When the (11-21) surface of TiMnAs in P-62m is calculated with r2SCAN meta-GGA, the E_ads of CO (r2SCAN) is -2.07 eV, the ΔE_C* (r2SCAN) is 1.70 eV and the ΔE(C*) − ΔE(CO*) computed with r2SCAN is 3.77 eV.

When the (001) surface of tetragonal Rh₂NdSi₂ in I4/mmm (slab: large) is calculated with r2SCAN meta-GGA, the E_ads of CO (r2SCAN) is -2.021 eV.

We ran r2SCAN meta-GGA on the (011̄2) surface of trigonal Ti₂CaN₃ in P3̄m1 (slab: large) and found that its E_ads of CO (r2SCAN) is -1.19 eV.

When rhombohedral Hf₈C₅ in R3̄m is calculated with r2SCAN meta-GGA (remark: −3.71 eV on another face), the E_ads of CO (r2SCAN) is -4.707 eV.